First-principles data

Q: What does HSE give for a neutral O self-interstitial (Oᵢ) in Na₂GeO₃ (Cm) (36-atom host supercell, chemical potentials taken from the elemental phases) (remark: doubtful: it includes the strain energy of another functional's geometry)?
A: The formation energy is 1.60 eV.

Task: estimate the LDA result for MgAg8In2 (C2/m).
Answer: near-Fermi-level density of states (DOS, window half-width ≈ 0.4 eV) 0.277 states/eV per atom